Calculated properties

Au2InO4Sb in P2/m, monoclinic was studied in r2SCAN-L (remark: doubtful: it includes the strain energy of another functional's geometry), where its ΔE_mix vs. R-3m AuInO2 and R-3m AuSbO2 equals -18.06 meV per atom.